First-principles data

Co$_{2}$MgO$_{3}$ (space group P3m1, #156) was studied in PET-OMat-S (machine-learned potential) (remark: without LO-TO splitting), where its highest zone-center phonon equals 576 cm-1.
Within revPBE+D3(BJ), wurtzite InSb (space group P63mc) (+0.5% biaxial strain in the (11-20) plane) is found to have a lowest optical phonon at the zone centre (negative if imaginary) of 22.15 cm⁻¹.
Rb2MnO3 (space group Cmce) was studied in PBE+U, where its largest spin moment on one atom equals 3.120 μB.
CsCl-type PdCa was studied in SCAN, where its bulk modulus equals 71 GPa.
Within PBE+SOC, GaAlBN3 (space group P3m1) (at 12 GPa) is found to have a calculated smallest direct gap of 3.588 eV.
Al$_{2}$Ga$_{2}$P$_{3}$As (space group Cm, #8) (uniaxial [001] strain of +1.5%, laterally clamped) was studied in GFN1-xTB (tight binding), where its energy relative to the unstrained cell equals 1.815 meV/atom and its uniaxial stress, positive in tension equals 1.714 GPa.
Ga3P2As (space group Imm2) (+2.4% uniaxial strain along [001], other dimensions held) was studied in DFT (PBEsol), where its calculated band gap equals 0.7 eV.
Ni$_{6}$FeMn (space group Cmmm, #65) was studied in MACE-MPA-0 (machine-learned potential), where its lowest optical phonon at the zone centre (negative if imaginary) equals 142.1 cm⁻¹.
CoMg$_{3}$F$_{8}$ (space group Cmmm, #65) (+1% isotropic strain within the (100) plane) was studied in DFT (PBEsol), where its lattice constant a equals 6.520 Å, its lattice constant b equals 6.634 Å, its lattice constant c equals 6.219 Å, its density equals 3.504 g/cm³, its mean distance to the nearest neighbour equals 1.996 Å and its shortest distance from F to its first shell of neighbours equals 1.981 Å.
Within r2SCAN meta-GGA, Sc2InAl2N5 (space group I4/mmm) (-1% uniaxial strain along [001]) is found to have an electron effective mass of 0.34 m_e.
Within LAK, C16 FeZr$_{2}$ (remark: doubtful: it includes the strain energy of another functional's geometry) is found to have a formation energy of 0.3 eV/atom.
Within r2SCAN meta-GGA, ordered CuI$_{0.25}$Cl$_{0.75}$ (space group P$\bar{4}$3m, #215) (-1% isotropic strain within the (111) plane) is found to have a calculated band gap of 1.0 eV.
Within DFT-LDA, aluminum(III) oxide (space group R3m, #160) is found to have a lowest optical phonon at the zone centre (negative if imaginary) of 232.3 cm⁻¹.
Ti$_{2}$PbSrO$_{6}$ (space group I4mm, #107) (keeping the BaSrTi$_{2}$O$_{6}$ lattice) was studied in PBEsol0, where its calculated smallest direct gap equals 4.218 eV.
Within PET-MAD-S 1.6 (machine-learned potential), Al$_{3}$Ga$_{4}$P$_{7}$ (space group R3m, #160) (remark: without LO-TO splitting) is found to have a highest zone-center phonon of 473 cm-1.
Within DFT (PBEsol), T′-phase lanthanum copper oxide (uniaxial [110] strain of +3.6%, laterally clamped) (remark: doubtful) is found to have a density of states within about 0.2 eV of the Fermi level of 0.139 states/eV per atom and a uniaxial stress, positive in tension of 9.857 GPa.